When substitutional Ni on the Hf site (Ni_Hf) in hafnium orthosilicate (I41/amd, No. 141) (charge -2, spin 1, about C2v symmetry, nucleus: Ni with 6 O at 2.07 to 2.20 Å, part of the defect and with the most spin) is calculated with r²SCAN on HSE06 geometries (remark: not checked against measurements), the quadrupole coupling eQVzz/h of ⁶¹Ni is -13.5 MHz.
When substitutional Cr on the Ir site (Cr_Ir) in AlIr (Pm-3m, No. 221) is calculated with optB86b-vdW on r²SCAN geometries (remark: not checked against measurements), the solution energy (against bulk Cr and bulk Ir) is 1.34 eV.
When one impact of a neutral 25 eV Ne atom on clean Si(100)-p(2×2) asymmetric-dimer surface after addition of 13.5 F/nm² (incident along the surface normal, aim point 0.1 Å from the topmost Si, trajectory 1.30 Å from one F (0.8 Å above the top) and 1.50 Å from another F (0.6 Å above the top), T = 0 K) is calculated with RPBE molecular dynamics (remark: not checked against measurements; one trajectory, not a mean), the kinetic energy of the reflected Ne is 5.69 eV and the share of its energy that the reflected Ne keeps is 22.8 %.
We ran RPBE//rev-vdW-DF2 on SiH4 adsorbed on the (100) face of CoSi terminated by both cobalt and silicon and already bearing 13.7 silicon adatoms per square nanometer (supercell area of 1.17 nm²) (remark: the same calculation in rev-vdW-DF2 missed its lab check on clean surfaces; it may split as it lands; it binds differently on the clean surface) and found that its change in adsorption energy from the clean surface (positive if weaker) is 0.65 eV.
When AsH3 adsorbed on bare AlN(10-10) (coverage 1.08 per nm², intact) is calculated with ωB97M-V//r²SCAN+rVV10 (remark: not checked against measurements; at best metastable, as a reacted form is lower in r2SCAN+rVV10), the adsorption energy (negative if bound) is -0.94 eV.
We ran HISS on substitutional Sc on the Ti site (Sc_Ti) in anatase titania (net spin moment: 1 μB for charge 0, 0 μB for charge -1) (remark: the same atoms are lower as another defect; the carrier changes its orbital on the way; the host also self-traps holes; from an extrapolated curve; such barriers missed their lab check, and real ones can be far lower) and found that its classical capture barrier from the configuration-coordinate curves (hole capture at charge -1) is 0.01 eV.
We ran r²SCAN on HSE06 geometries on Mg on Si's site next to P on C's site in 4H-SiC (P63mc) (4H polytype, charge 0, spin 1/2, on the quasi-cubic site of C and the quasi-cubic site of Si, about Cs symmetry, nucleus: P with 3 Si at 2.13 to 2.15 Å and 1 Mg at 2.34 Å, part of the defect, 3.22 Å from the atom with the most spin) (remark: rough, as it's sensitive to the k-mesh; the isotropic part lacks core polarization) and found that its isotropic ³¹P hyperfine coupling a is 44.9 MHz and its axial ³¹P hyperfine coupling b (A∥ = a + 2b) is 12.0 MHz.
We ran binary-encounter-Bethe (BEB) theory on G0W0 levels//ωB97X-D3(BJ) on gaseous GaH2(OMe) (name: dihydrido(methoxo)gallium) (remark: not checked against measurements) and found that its total electron-impact ionization cross section at 100 eV is 8.64 Å², its total electron-impact ionization cross section at 200 eV is 7.20 Å², its total electron-impact ionization cross section at 500 eV is 4.53 Å² and its total electron-impact ionization cross section at 1000 eV is 2.87 Å².
We ran r²SCAN+rVV10 on the band of the N-C stretch of CH3 bonded to N (mixed with the N-C stretch of CH2 bonded to C and N; one mode per cell) at the reacting site before the step O-H* + (O)2Hf(NEtMe)2* → (O)3Hf(NEtMe)* + HNEtMe (earlier: Hf(NEtMe)4 binds at O-H and loses NEtMe as HNEtMe, then the grafted group loses NEtMe as HNEtMe to another O-H) on amorphous SiO2 slab bearing 4.1 OH per square nanometer of surface (1.5 nm² surface cell) (remark: such values missed their lab check in r2SCAN+rVV10; one small patch, and a learned potential made the glass) and found that its harmonic wavenumber is 1151 cm-1.
We ran optB88-vdW//rev-vdW-DF2 on Al(CH3)F* → AlF* + CH3* on Pt(111) (remark: the same calculation in rev-vdW-DF2 missed its lab check; a bond is so stretched that an adsorbate may be little more than its pieces; the top lies below the separated reactants or products) and found that its activation barrier from the adsorbed reactant is -0.01 eV.
We ran r²SCAN+rVV10 on a wurtzite Al0.67Sc0.33N(0001) film sandwiched between Ti-terminated TiN(111) electrodes under short-circuit conditions (8 cation planes thick, ordered alloy with zigzag chains of the rarer cation, rock-salt TiN strained to fit the film, abrupt single-domain model, with 1 N removed and 1 O added for each outermost cation at its top interface, polarized toward the top interface) (remark: not checked against measurements; the electrode is strained by up to 5.6%; a band edge is near the Fermi level in r2SCAN+rVV10, so carriers may spill into the film) and found that its out-of-plane polarization in the film's middle as a share of the bulk's is 97 %.
When an O atom (bonded to 1 Ga and 2 Zn; 2.76 Å from the defect) at an O vacancy holding two H (charge +2; as one H on metal and a hydroxyl; the missing O was bonded to 1 Ga and 3 Zn; nearest metals Ga at 1.7 Å, Zn at 2.1 Å, Zn at 2.3 Å, Zn at 2.9 Å and Ga at 3.4 Å) in amorphous Ga-Zn oxide (Ga:Zn = 1:2) is calculated with r2SCAN (remark: such values missed their lab check; a learned potential made the glass), the quadrupole coupling C_Q of ¹⁷O is 3.33 MHz and the field-gradient asymmetry η is 0.40.
When a surface O atom (bonded to 3 La, and to Al of the adsorbate; 0.4 Å below the adsorbate-free surface's top heavy atom) beside the adsorbed product of the step O-H* + O-AlMe2* → (O)2AlMe* + CH4 (earlier: AlMe3 monomer binds at O-H and loses Me as CH4) on hydroxylated hexagonal La2O3(0001) (10.0 OH/nm²) (adsorption density 0.83 nm⁻²) is calculated with r²SCAN+rVV10 (remark: one of several forms of this termination; the surface is metastable, as it has a lower form; the product may have lower forms), the shortest bond length O-La is 2.45 Å, the longest bond length O-La is 2.70 Å and the bond length O-Al (to the adsorbate) is 1.79 Å.
We ran harmonic transition-state theory on r²SCAN+rVV10//rev-vdW-DF2 on H2(ads) → 2 H(ads) on Si-terminated TaSi2(10-12), Cl precoverage 9.2 nm⁻² (supercell area of 1.53 nm²) (remark: the same calculation in rev-vdW-DF2 missed its lab check on clean surfaces' barriers; the layer has a lower arrangement that the search missed; the surface itself rearranges; counts from the reactant's rearranged layer; the top may be too high, as its layer is in a higher form than the reactant's; may include a further rebuilding of the surface; the layer is metastable; getting through the layer probably has a higher barrier) and found that its log10 of the reaction probability per collision from the gas (300 °C, if the layer doesn't block it) is -4.8.
We ran HSE06 on r²SCAN geometries on an O atom (bonded to 3 In and 1 Zn; 2.76 Å from the defect) at an O vacancy with one H 2.5 Å away (charge -1; as H on metal; the missing O was bonded to 3 In and 1 Zn; the metals nearest to the vacant site are In at 1.6 Å, In at 1.8 Å, Zn at 2.7 Å, In at 2.7 Å and In at 3.3 Å) in amorphous indium gallium zinc oxide with an atomic ratio of In:Ga:Zn = 5:1:3 (remark: such values missed their lab check; a learned potential made the glass; metals trap two of the electrons, and in HSE06 such forms are almost never as stable as charge +1) and found that its quadrupole coupling C_Q of ¹⁷O is 2.74 MHz.
When a Zn atom (bonded to 5 O; 2.63 Å from the defect) at interstitial H (charge -1; as a hydroxyl; nearest metals Zn at 2.4 Å, Zn at 2.5 Å, Zn at 2.6 Å, Zn at 2.6 Å and Zn at 2.8 Å) in amorphous oxide of Ga and Zn in the atomic ratio 1:5 is calculated with HSE06 on r²SCAN geometries (remark: such values missed their lab check; a learned potential made the glass; it may ionize in a larger cell; metals trap two of the electrons, and in HSE06 such forms are almost never as stable as charge +1; includes a lasting rearrangement of the glass), the quadrupole coupling C_Q of ⁶⁷Zn is 13.8 MHz.
When Si on As's site in Al8SbAs7 (F-43m) (an ordered alloy, on the 4b site with 4 Al neighbours at a mean 2.48 Å) is calculated with r2SCAN, the Bader charge of the Si atom (defect charge -1) is -2.39 e.
We ran r²SCAN+rVV10 on the etch step (*N)SiF3 + HF(g) → *NH + SiF4(g) (HF breaking the last Si-N back bond; once the site has reacted with 2 HF; the site also has a dative bond to *NH2) on amorphous Si3N4 with NH2 and NH surface densities of 4.3 and 4.3 nm⁻² (reacting Si initially bonded to three F (1.61, 1.61, 1.63 Å) and two N (1.73, 2.15 Å), breaking the 1.73 Å bond, cell area 1.16 nm²) (remark: not checked against measurements; one patch of a glass that a learned potential made; one site of one small amorphous model; the surface is metastable, as it has a lower form) and found that its adsorption energy before reaction (negative if bound) is -0.89 eV.
We ran HSE06 on the N-F pair (N_O–F_O) in ordered Hf0.5Zr0.5O2 (Pc, No. 7) (polar orthorhombic phase, Hf and Zr in alternate (001) planes, charge +1, spin 1/2, on the O site with 1 Hf and 2 Zr at a mean 2.11 Å and the O site with 2 Hf and 1 Zr at a mean 2.11 Å, about C1 symmetry, nucleus: Zr with 6 O at 2.03 to 2.30 Å and 1 N at 2.22 Å, 2.22 Å from the atom with the most spin) (remark: this charge is never the stable one) and found that its net spin on the atom (in its Voronoi cell) is -0.007 electrons, its net s spin on the atom (in its PAW sphere) is -0.003 electrons, its net d spin on the atom (in its PAW sphere) is -0.007 electrons and its net f spin on the atom (in its PAW sphere) is 0.001 electrons.
We ran LAK on r²SCAN geometries on a Ga atom (bonded to 5 O; to 4 O without the defect; 2.34 Å from the defect) at interstitial H (charge +1; as a hydroxyl; nearest metals Ga at 2.3 Å, Ga at 2.4 Å, Ga at 2.7 Å, Ga at 3.0 Å and Ga at 3.0 Å) in amorphous indium gallium zinc oxide with an atomic ratio of In:Ga:Zn = 1:4:1 (remark: such values missed their lab check; a learned potential made the glass) and found that its quadrupole coupling C_Q of ⁷¹Ga is -32.9 MHz.
When an In atom (bonded to 5 O; to 6 O without the defect; 2.58 Å from the defect) at an O vacancy (charge 0; the missing O was bonded to 4 In; nearest metals In at 1.8 Å, In at 2.0 Å, In at 2.4 Å, In at 2.6 Å and In at 3.3 Å) in amorphous In-Ga oxide (In:Ga = 3:1) is calculated with r2SCAN (remark: not checked against measurements; a learned potential made the glass; it may ionize in a larger cell; with the core hole its sign may differ), the initial-state In 1s binding-energy shift (relative to its element's mean in the defect-free film) is 0.25 eV and the initial-state In 1s binding-energy shift (relative to the same atom without the defect) is 0.37 eV.
We ran transition-state theory on rev-vdW-DF2 with r²SCAN+rVV10's prefactor on a single Ag adatom on uncoated GaAs(110) (remark: the same calculation in r2SCAN+rVV10 missed its lab check on barriers; the prefactor is assumed, and may be tenfold off) and found that its rate per path of hopping in the easiest direction (25 °C) is 2.7e+09 s⁻¹, its rate per path of hopping in the easiest direction (100 °C) is 9.4e+09 s⁻¹ and its rate per path of hopping in the easiest direction (250 °C) is 3.9e+10 s⁻¹.
When the reaction Al(EtCp)(CH3)* → Al(EtCp)* + CH3* on Al/Ru-terminated RuAl(110) is calculated with harmonic transition-state theory on optB88-vdW//rev-vdW-DF2 (remark: the same calculation in rev-vdW-DF2 missed its lab check on barriers; an adsorbate's ring lies on the surface, and has nearly left its metal), the log10 of the forward rate constant in s⁻¹ (200 °C) is 6.1, the log10 of the forward rate constant in s⁻¹ (300 °C) is 7.1 and the log10 of the forward rate constant in s⁻¹ (400 °C) is 7.8.
We ran LDA on B and Gd co-doped wurtzite AlN (12.5% and 12.5% of cation sites, respectively) (0 GPa, one Al36B6Gd6N48 quasirandom supercell, spatially uniform +P to −P switching through P6_3/mmc) (remark: not checked against measurements) and found that its switching barrier is 256.4 meV per formula unit and its energy of the reversed state relative to the start, with the dopants left in place is -16.3 meV per formula unit.